Formula, Space group, Theory, Result
Y2Ni3GaGe4, P-4m2, r2SCAN, Y 4d partial density of states at the Fermi level per eV per Y atom 0.40; Ni 3d partial density of states at the Fermi level per eV per Ni atom 0.42; Ga 4s partial density of states at the Fermi level per eV per Ga atom 0.032; Ga 4p partial density of states at the Fermi level per eV per Ga atom 0.12; Ge 4s partial density of states at the Fermi level per eV per Ge atom 0.051; Ge 4p partial density of states at the Fermi level per eV per Ge atom 0.23
Nb4InC2Bi, P-6m2, r2SCAN, Nb 4d partial density of states at the Fermi level per eV per Nb atom 0.63; In 5s partial density of states at the Fermi level per eV per In atom 0.041; In 5p partial density of states at the Fermi level per eV per In atom 0.14; C 2p partial density of states at the Fermi level per eV per C atom 0.090; Bi 6s partial density of states at the Fermi level per eV per Bi atom 0.030; Bi 6p partial density of states at the Fermi level per eV per Bi atom 0.31
Sc3HfIn4, Pmma, r2SCAN, Sc 3d partial density of states at the Fermi level per eV per Sc atom 0.80; Hf 5d partial density of states at the Fermi level per eV per Hf atom 0.77; In 5s partial density of states at the Fermi level per eV per In atom 0.019; In 5p partial density of states at the Fermi level per eV per In atom 0.17
Sr2ZnIn, Fm-3m, r2SCAN, Sr 4d partial density of states at the Fermi level per eV per Sr atom 0.59; Zn 3d partial density of states at the Fermi level per eV per Zn atom 0.008; In 5s partial density of states at the Fermi level per eV per In atom 0.025; In 5p partial density of states at the Fermi level per eV per In atom 1.41
Ca2CuZn3Al4, P-4m2, r2SCAN, Ca 3d partial density of states at the Fermi level per eV per Ca atom 0.39; Cu 3d partial density of states at the Fermi level per eV per Cu atom 0.11; Zn 3d partial density of states at the Fermi level per eV per Zn atom 0.012; Al 3p partial density of states at the Fermi level per eV per Al atom 0.46
AlTi3N2 MAX phase, -, r2SCAN, Al 3p partial density of states at the Fermi level per eV per Al atom 0.074; Ti 3d partial density of states at the Fermi level per eV per Ti atom 0.84; N 2p partial density of states at the Fermi level per eV per N atom 0.14
CaIr6Ga12, R-3m, r2SCAN, Ca 3d partial density of states at the Fermi level per eV per Ca atom 0.18; Ir 5d partial density of states at the Fermi level per eV per Ir atom 0.29; Ga 4s partial density of states at the Fermi level per eV per Ga atom 0.040; Ga 4p partial density of states at the Fermi level per eV per Ga atom 0.24
La4SiAsS2, P2/m, r²SCAN+rVV10, La 5d partial density of states at the Fermi level per eV per La atom 0.38; La 4f partial density of states at the Fermi level per eV per La atom 0.058; Si 3p partial density of states at the Fermi level per eV per Si atom 0.15; As 4s partial density of states at the Fermi level per eV per As atom 0.001; As 4p partial density of states at the Fermi level per eV per As atom 0.059; S 3p partial density of states at the Fermi level per eV per S atom 0.043